First-principles data

Task: estimate the r2SCAN result for orthorhombic CaO₁₀P₂Ti₂ [Fdd2, No. 43].
Answer: largest longitudinal piezoelectric stress constant 1.15 C m⁻², longitudinal piezoelectric d constant maximised over direction 5.8 pC/N, largest shear piezoelectric strain coefficient 8.6 pC/N, absolute hydrostatic piezoelectric constant d_h 4.5 pC/N, piezoelectric voltage constant g_33 maximized over crystal orientation 31.9 mV m/N and maximum thickness-mode electromechanical coupling coefficient k_t² 3.0 %

Q: What does r2SCAN+U give for CoNb2O6 [Pbcn]?
A: The root-mean-square displacement of oxygen atoms along a at 298 K is 0.079 Å, the O rms displacement from equilibrium along b, ⟨u_b²⟩^(1/2), at 298 K is 0.079 Å and the root mean square atomic displacement (O, ∥ c, 298 K) is 0.075 Å.